{"compound": "Sc3Mn4N8", "space_group": "No. 166", "system": "transition: Curie", "method": "PBE force theorem", "Curie-Weiss temperature by the force theorem [K]": 23}
{"compound": "Mn3Ti5N", "space_group": "No. 123", "system": "transition: Néel", "method": "PBE force theorem", "Curie-Weiss temperature by the force theorem [K]": 751}
{"compound": "PtNiCo2", "space_group": "No. 123", "system": "transition: Curie", "method": "PBE force theorem", "Curie-Weiss temperature by the force theorem [K]": 1300, "magnon bandwidth by the force theorem [meV]": 504, "spin-wave stiffness by the force theorem [meV Å²]": 779}
{"compound": "Mn3BaLiN3", "space_group": "No. 129", "system": "transition: Néel", "method": "PBE force theorem", "Curie-Weiss temperature by the force theorem [K]": -3302}
{"compound": "Fe2O3", "space_group": "No. 5", "system": "transition: Curie", "method": "PBE force theorem", "Curie-Weiss temperature by the force theorem [K]": -2393, "observed": "Fe2O3 (hematite, R-3c): Curie-Weiss temperature = -2940 K"}
{"compound": "Ba2CrOsO6", "space_group": "P63mc", "system": "transition: Curie", "method": "PBE force theorem", "Curie-Weiss temperature by the force theorem [K]": -757}
{"compound": "RhCo6", "space_group": "No. 148", "system": "transition: Curie", "method": "PBE force theorem", "Curie-Weiss temperature by the force theorem [K]": 1518, "magnon bandwidth by the force theorem [meV]": 570, "spin-wave stiffness by the force theorem [meV Å²]": 540}
{"compound": "Ni8H", "space_group": "No. 225", "system": "transition: Curie", "method": "PBE force theorem", "Curie-Weiss temperature by the force theorem [K]": 336, "magnon bandwidth by the force theorem [meV]": 438, "spin-wave stiffness by the force theorem [meV Å²]": 666}